Computed values

Formula	Case	Method	Remark	Result
amorphous oxide with a metal composition of In:Ga:Zn = 1:1:2	O atom (bonded to 1 Ga and 3 Zn; 2.50 Å from the defect) at an O vacancy with one H 2.2 Å away (charge -1; as H on metal; the missing O was bonded to 2 Ga and 1 Zn; the metals nearest to the vacant site are Ga at 1.6 Å, Zn at 1.7 Å, Ga at 2.7 Å, Zn at 3.1 Å and Zn at 3.2 Å)	LAK on r2SCAN geometries	such values missed their lab check; a learned potential made the glass; metals trap two of the electrons, and in HSE06 such forms are almost never as stable as charge +1; includes a lasting rearrangement of the glass	¹⁷O C_Q -1.99 MHz
gaseous Zn(CH2tBu)Cl	name: chloro(neopentyl)zinc	binary-encounter-Bethe (BEB) theory on G0W0 levels//ωB97X-D3(BJ)	not checked against measurements	total electron impact ionisation cross-section at 100 eV 20.1 Å²; total electron impact ionisation cross-section at 200 eV 16.3 Å²; total electron impact ionisation cross-section at 500 eV 9.86 Å²; total electron impact ionisation cross-section at 1000 eV 6.10 Å²
isolated Co adatom at the A step of stepped Zr(0001) (square microfacet)	-	transition-state theory on PBEsol	the same calculation in r2SCAN+rVV10 missed its lab check on barriers; functionals disagree on its spin	Γ_hop per path on the terrace at 25 °C 280000 s⁻¹; Γ_hop per path on the terrace at 100 °C 7.4e+06 s⁻¹; Γ_hop per path on the terrace at 250 °C 3.1e+08 s⁻¹; Γ_hop per path on the terrace at 400 °C 2.5e+09 s⁻¹
amorphous oxide with a metal composition of In:Ga:Zn = 3:1:2	O atom (bonded to 3 In and 1 Zn; 3.35 Å from the defect) at an O vacancy (charge 0; the missing O was bonded to 2 In, 1 Ga and 1 Zn; nearest metals In at 1.7 Å, Ga at 1.8 Å, In at 2.7 Å, Zn at 2.7 Å and Ga at 3.6 Å)	r²SCAN	such values missed their lab check; a learned potential made the glass	¹⁷O C_Q -2.12 MHz; EFG tensor asymmetry 0.62